DFT results

O interstitial near the o-Hf0.5Zr0.5O2(100)/a-SiO2 interface, 1.2 Å into amorphous SiO2 from interface 1, bonded to 1 O + 1 Si at charge +2 and to 1 Hf + 1 Si at charge -2 / r2SCAN (remark: one site in one model; one charge is only metastable; includes a wider rearrangement of the stack; the defect moves or rebonds away from this site; its depth differs with its charge; the same calculation in HSE06 missed its lab check) / ε(+2/+1) above the valence band of orthorhombic-phase Hf0.5Zr0.5O2: -0.12 eV
H interstitial near the o-Hf0.5Zr0.5O2(100)/a-Al2O3 interface, 1.4 Å into the orthorhombic Hf0.5Zr0.5O2 from interface 1, bonded to 1 O + 1 Zr at charge +1, bonded to 2 Hf + 1 Zr at charge -2 / r2SCAN (remark: one site in one model; one charge is only metastable; the H stays a proton, with its electrons on the stack's own atoms; the same calculation in HSE06 missed its lab check) / ε(+1/0) above the valence band of orthorhombic-phase Hf0.5Zr0.5O2: 4.51 eV